Simulation summary

According to r2SCAN+rVV10, the lithium iron sulfide Li$_{3}$Fe$_{5}$S$_{8}$ (space group P$\bar{4}$) has a formation energy of -0.82 eV/atom. According to r²SCAN, gadolinium diboride (space group Fd$\bar{3}$m) has a formation energy of 0.54 eV/atom. According to r²SCAN, the sodium strontium gold oxide NaSr$_{2}$AuO$_{4}$ (space group P4/mmm) has a formation energy of -2.00 eV/atom. According to r2SCANh, the sodium lanthanum sulfide NaLaS$_{4}$ (space group P4/nbm) has a formation energy of -1.43 eV/atom. At the GGA-PBE level, ErTi2B6 (space group P6/mmm) shows a formation energy of -0.91 eV/atom. According to r2SCAN+U, Rb2Mn3F12 (space group R-3m) has a formation energy of -2.82 eV/atom. At the r2SCAN+rVV10 level, the cesium rubidium indium bromide Cs$_{2}$RbInBr$_{6}$ (space group Fm$\bar{3}$m) shows a formation energy of -1.64 eV/atom. At the GGA-PBE level, the Am-Ga-Al compound Am$_{3}$Ga$_{4}$Al$_{5}$ (space group P4/mmm) shows a formation energy of -0.39 eV/atom. According to r2SCAN+rVV10, half-Heusler LiMgSb has a formation energy of -0.47 eV/atom. According to r²SCAN, K2Si2O5 (space group Cm) has a formation energy of -2.65 eV/atom. Experimentally, K2Si2O5 (monoclinic, Cc) has a formation enthalpy of -2508.7 kJ/mol (298 K). At the GGA-PBE level, palladium(IV) oxide (space group Pbcn) shows a formation energy of -0.31 eV/atom. At the GGA-PBE level, NdRu2SiC (space group Cmcm) shows a formation energy of -0.56 eV/atom. According to GGA-PBE, BaZnPb (space group P63/mmc) has a formation energy of -0.42 eV/atom. At the optB86b-vdW level, lutetium sesquiselenide (space group R$\bar{3}$c) shows a formation energy of -1.79 eV/atom. At the HSEsol level, Rb$_{2}$CuSbBr$_{6}$ (space group Fm$\bar{3}$m) shows a formation energy of -1.12 eV/atom. According to r2SCAN+U, nickel(II) dichromate (space group P2$_{1}$) has a formation energy of -1.53 eV/atom. At the r²SCAN level, the K-Ir-Bi compound KIrBi (space group P2$_{1}$3) shows a formation energy of 0.14 eV/atom. At the GGA-PBE level, the zirconium iridium phosphide ZrIrP (space group Pnma) shows a formation energy of -1.18 eV/atom. At the GGA-PBE level, the scandium hydride Sc$_{2}$H (space group Pn$\bar{3}$m) shows a formation energy of -0.29 eV/atom. According to GGA-PBE, vanadium oxymonochloride (space group Pmmn) has a formation energy of -1.81 eV/atom. As measured, it has a formation enthalpy of -607 kJ/mol (298 K). According to r2SCAN+U+rVV10, KNiCl3 (space group Pm-3m) has a formation energy of -1.49 eV/atom. At the r²SCAN level, Y2Pt3Cu14 (space group R3m) shows a formation energy of -0.31 eV/atom. At the r2SCAN+rVV10 level, niobium(IV) bromide (space group I4$_{1}$22) (spin-paired calculation) shows a formation energy of -1.00 eV/atom. According to r2SCAN+rVV10, the sodium beryllium arsenide NaBeAs (space group P$\bar{6}$m2) has a formation energy of -0.50 eV/atom. According to GGA-PBE, the Mn-Fe-Ir-Pt compound Mn$_{2}$Fe$_{4}$Ir$_{3}$Pt$_{3}$ (space group P4/mmm) has a formation energy of -0.24 eV/atom. At the r2SCANh level, the lithium copper selenide Li$_{4}$Cu$_{2}$Se$_{3}$ (space group Immm) shows a formation energy of -1.01 eV/atom. At the r2SCAN+rVV10 level, ordered LaTe$_{0.5}$S$_{1.5}$ (space group Pma2) shows a formation energy of -2.04 eV/atom. According to r2SCAN+U, inverse weberite MnFeF$_{5}$·2H$_{2}$O has a formation energy of -2.01 eV/atom. At the r²SCAN level, the gallium osmium oxide GaOs$_{2}$O$_{6}$ (space group P2$_{1}$/c) shows a formation energy of -1.33 eV/atom. At the r2SCAN+rVV10 level, the potassium thallium ruthenium chloride KTlRuCl$_{4}$ (space group I4mm) shows a formation energy of -1.20 eV/atom. According to r²SCAN, BaAg$_{2}$GeSe$_{4}$ (space group I222) has a formation energy of -0.85 eV/atom. At the GGA-PBE level, the yttrium aluminum silicide Y$_{2}$AlSi$_{2}$ (space group Immm) shows a formation energy of -0.74 eV/atom.